| formula | space group | case | functional | remark | substitutional energy [eV] |
|---|---|---|---|---|---|
| monoclinic LiBa$_2$AlS$_4$ | P2$_1$/m | S-site P (site 1 of 3), 1 of 16 replaced | r2SCAN+D3(BJ)-ATM | - | 3.11 |
| orthorhombic Fe$_7$CoB$_4$ | Amm2 | Fe-site Cu (site 2 of 5), 1 of 21 replaced | BEEF-vdW | doubtful: it includes the strain energy of another functional's geometry | 1.05 |
| M'-yttrium tantalate | P2/c | Ta-site Cu, 1 of 4 replaced | optB88-vdW | doubtful: it includes the strain energy of another functional's geometry | 12.23 |
| hexagonal LaZnSi | P$\bar{6}$m2 | Zn-site Au, 1 of 8 replaced | PET-OMAD-S (machine-learned potential) | - | -0.87 |
| rhombohedral ZnInPS | R3m | Zn-site Cd, 1 of 7 replaced | HSE06 | doubtful: it includes the strain energy of another functional's geometry | 0.16 |
| monoclinic Mo$_3$Cu$_4$Al$_4$ | Cm | Cu-site Co (site 4 of 4), 1 of 12 replaced | r2SCAN | - | 0.09 |
| orthorhombic La$_2$Au$_4$Ga$_3$Si | C222 | Au-site Cd (site 1 of 3), 1 of 12 replaced | r2SCAN+D4+SOC | doubtful: it includes the strain energy of another functional's geometry | 0.55 |
| triclinic ZrSnS$_2$Se$_2$ | P$\bar{1}$ | Sn-site Ga, 1 of 4 replaced | LDA | doubtful: it includes the strain energy of another functional's geometry | 0.39 |
| hexagonal LaPt$_3$Al$_2$ | P6/mmm | Al-site Pb, 1 of 12 replaced | BEEF-vdW | doubtful: it includes the strain energy of another functional's geometry | 2.65 |
| monoclinic YVOSe$_2$ | C2/m | Y-site La, 1 of 6 replaced | PBEsol | - | -0.20 |
| RbNbOBr4 | C2 | Ba substituting for Rb, 1 in 4 | HSE06+D3(BJ) | - | -2.11 |
| TiRh3 | Pm-3m | Y substituting for Rh, 1 in 24 | LDA | doubtful: it includes the strain energy of another functional's geometry | 1.06 |
| Ni3In | P63/mmc | Y substituting for In, 1 in 6 | PET-OMat-S (machine-learned potential) | - | -0.70 |
| Zr3AlCN | P-3m1 | Hf substituting for Zr (next to 3 C), 1 in 18 | PET-MAD-S 1.6 (machine-learned potential) | - | -0.09 |
| hexagonal PdWP$_2$ | P6$_3$/mmc | P-site Bi, 1 of 16 replaced | PBEsol | - | 2.50 |
| trigonal TiTaN | P3m1 | N-site O, 1 of 9 replaced | PBEsol | - | -0.85 |